Simulation summary

r2SCAN meta-GGA gives orthorhombic CaPtAu (space group Imma, #74) (remark: metallic, and in good metals electrons carry most of the heat) a B/G of 2.51, a vl of 3.91 km/s, a vt of 1.99 km/s, a Debye-averaged speed of sound of 2.23 km/s, a ΘD of 246 K and a minimum lattice thermal conductivity of 0.60 W m⁻¹ K⁻¹.

r2SCAN meta-GGA gives tetragonal Mg3HfRh4 (space group P4/mmm, #123) (remark: metallic, and in good metals electrons carry most of the heat) a B/G of 1.94, a vl of 5.22 km/s, a vt of 2.89 km/s, a Debye-averaged speed of sound of 3.22 km/s, a ΘD of 386 K and a minimum lattice thermal conductivity of 0.99 W m⁻¹ K⁻¹.

r2SCAN meta-GGA gives hexagonal Ti3NiIr2Ga3 (space group P-62m, #189) (remark: metallic, and in good metals electrons carry most of the heat) a B/G of 1.95, a vl of 5.60 km/s, a vt of 3.09 km/s, a Debye-averaged speed of sound of 3.44 km/s, a ΘD of 420 K and a minimum lattice thermal conductivity of 1.1 W m⁻¹ K⁻¹.

r2SCAN meta-GGA predicts that orthorhombic Tb2ReB6 (space group Pbam, #55) (remark: metallic, and in good metals electrons carry most of the heat) has a B/G of 1.12, a vl of 6.97 km/s, a vt of 4.45 km/s, a Debye-averaged speed of sound of 4.89 km/s, a ΘD of 656 K and a minimum lattice thermal conductivity of 1.8 W m⁻¹ K⁻¹.

r2SCAN+U predicts that Fe2Al9Si4O24 (space group C2/m) has a B/G of 1.69, a vl of 9.56 km/s, a vt of 5.50 km/s, a Debye-averaged speed of sound of 6.11 km/s, a ΘD of 863 K and a minimum lattice thermal conductivity of 2.6 W m⁻¹ K⁻¹.

r2SCAN meta-GGA gives tetragonal LaPdPtGe2 (space group P4/nmm, #129) (remark: metallic, and in good metals electrons carry most of the heat) a B/G of 2.84, a vl of 4.35 km/s, a vt of 2.13 km/s, a Debye-averaged speed of sound of 2.39 km/s, a ΘD of 265 K and a minimum lattice thermal conductivity of 0.66 W m⁻¹ K⁻¹.

r2SCAN+rVV10 predicts that triclinic C8H6BrIN2O3 (space group P-1, #2) has a B/G of 2.11, a vl of 3.12 km/s, a vt of 1.68 km/s, a Debye-averaged speed of sound of 1.88 km/s, a ΘD of 243 K and a minimum lattice thermal conductivity of 0.68 W m⁻¹ K⁻¹.

r2SCAN meta-GGA gives tetragonal Ni9ZnSn2 (space group P4/mmm, #123) (remark: metallic, and in good metals electrons carry most of the heat) a B/G of 2.23, a vl of 5.60 km/s, a vt of 2.97 km/s, a Debye-averaged speed of sound of 3.32 km/s, a ΘD of 431 K and a minimum lattice thermal conductivity of 1.2 W m⁻¹ K⁻¹.

r2SCAN meta-GGA gives Nb5GaSn2 (space group I4/mcm) (remark: metallic, and in good metals electrons carry most of the heat) a B/G of 2.00, a vl of 5.67 km/s, a vt of 3.11 km/s, a Debye-averaged speed of sound of 3.47 km/s, a ΘD of 391 K and a minimum lattice thermal conductivity of 0.95 W m⁻¹ K⁻¹.

r2SCAN meta-GGA predicts that rhombohedral CaNi2Ga (space group R-3m, #166) has a B/G of 1.99, a vl of 5.27 km/s, a vt of 2.89 km/s, a Debye-averaged speed of sound of 3.22 km/s, a ΘD of 386 K and a minimum lattice thermal conductivity of 1.0 W m⁻¹ K⁻¹.

r2SCAN meta-GGA predicts that tetragonal ZnGa2GeN4 (space group I-42m, #121) has a B/G of 1.78, a vl of 7.42 km/s, a vt of 4.21 km/s, a Debye-averaged speed of sound of 4.68 km/s, a ΘD of 620 K and a minimum lattice thermal conductivity of 1.7 W m⁻¹ K⁻¹.

r2SCAN meta-GGA gives tetragonal CaCuTeF (space group P4/nmm, #129) a B/G of 4.08, a vl of 3.90 km/s, a vt of 1.68 km/s, a Debye-averaged speed of sound of 1.89 km/s, a ΘD of 212 K and a minimum lattice thermal conductivity of 0.57 W m⁻¹ K⁻¹.

r2SCAN meta-GGA gives hexagonal Pd6Sn2P (space group P-62m, #189) (remark: metallic, and in good metals electrons carry most of the heat) a B/G of 3.45, a vl of 4.57 km/s, a vt of 2.09 km/s, a Debye-averaged speed of sound of 2.36 km/s, a ΘD of 278 K and a minimum lattice thermal conductivity of 0.76 W m⁻¹ K⁻¹.

r2SCAN meta-GGA predicts that tetragonal CoRh6Ir (space group P4/mmm, #123) (remark: metallic, and in good metals electrons carry most of the heat) has a B/G of 1.74, a vl of 6.04 km/s, a vt of 3.45 km/s, a Debye-averaged speed of sound of 3.83 km/s, a ΘD of 479 K and a minimum lattice thermal conductivity of 1.3 W m⁻¹ K⁻¹.

r2SCAN meta-GGA gives tetragonal Cu4MnS4 (space group I-42m, #121) (remark: metallic, and in good metals electrons carry most of the heat) a B/G of 2.46, a vl of 5.13 km/s, a vt of 2.63 km/s, a Debye-averaged speed of sound of 2.95 km/s, a ΘD of 343 K and a minimum lattice thermal conductivity of 0.88 W m⁻¹ K⁻¹.

r2SCAN meta-GGA gives monoclinic Ca2(SO4)(OH)2 (space group C2/c, #15) a B/G of 2.17, a vl of 6.17 km/s, a vt of 3.30 km/s, a Debye-averaged speed of sound of 3.68 km/s, a ΘD of 472 K and a minimum lattice thermal conductivity of 1.3 W m⁻¹ K⁻¹.

r2SCAN meta-GGA gives zincblende GeSi a B/G of 1.32, a vl of 6.57 km/s, a vt of 4.03 km/s, a Debye-averaged speed of sound of 4.45 km/s, a ΘD of 478 K and a minimum lattice thermal conductivity of 1.1 W m⁻¹ K⁻¹.

r2SCAN meta-GGA predicts that Fe3Co2Rh (space group P4/mmm) (remark: metallic, and in good metals electrons carry most of the heat) has a B/G of 1.94, a vl of 6.20 km/s, a vt of 3.42 km/s, a Debye-averaged speed of sound of 3.82 km/s, a ΘD of 495 K and a minimum lattice thermal conductivity of 1.4 W m⁻¹ K⁻¹.

r2SCAN+rVV10 gives AuGaSe2 (space group Cc) a B/G of 2.02, a vl of 2.82 km/s, a vt of 1.54 km/s, a Debye-averaged speed of sound of 1.72 km/s, a ΘD of 178 K and a minimum lattice thermal conductivity of 0.40 W m⁻¹ K⁻¹.

r2SCAN meta-GGA predicts that monoclinic AgTiO(PO4) (space group C2/c, #15) has a B/G of 3.33, a vl of 6.01 km/s, a vt of 2.78 km/s, a Debye-averaged speed of sound of 3.13 km/s, a ΘD of 411 K and a minimum lattice thermal conductivity of 1.3 W m⁻¹ K⁻¹.

r2SCAN meta-GGA gives Ca2BiHfO6 (space group R3) a B/G of 2.16, a vl of 5.67 km/s, a vt of 3.03 km/s, a Debye-averaged speed of sound of 3.39 km/s, a ΘD of 419 K and a minimum lattice thermal conductivity of 1.1 W m⁻¹ K⁻¹.

r2SCAN+rVV10 gives orthorhombic Rb2Pt3S4 (space group Fmmm, #69) a B/G of 2.77, a vl of 2.72 km/s, a vt of 1.34 km/s, a Debye-averaged speed of sound of 1.51 km/s, a ΘD of 155 K and a minimum lattice thermal conductivity of 0.36 W m⁻¹ K⁻¹.

r2SCAN meta-GGA predicts that cubic LuCu6O8 (space group Fm-3m, #225) has a B/G of 3.29, a vl of 5.94 km/s, a vt of 2.76 km/s, a Debye-averaged speed of sound of 3.11 km/s, a ΘD of 395 K and a minimum lattice thermal conductivity of 1.2 W m⁻¹ K⁻¹.

r2SCAN+rVV10 predicts that monoclinic Ag2ZnSnTe3S (space group Cm, #8) has a B/G of 3.32, a vl of 3.47 km/s, a vt of 1.61 km/s, a Debye-averaged speed of sound of 1.81 km/s, a ΘD of 175 K and a minimum lattice thermal conductivity of 0.39 W m⁻¹ K⁻¹.